| formula | symmetry | case | theory | density of states within about 0.4 eV of the Fermi level [states/eV per atom] |
|---|---|---|---|---|
| HfZr2NbTe8 | P-1 | neutral Te-on-Zr antisite, 24-atom cell | optB88-vdW | 0.436 |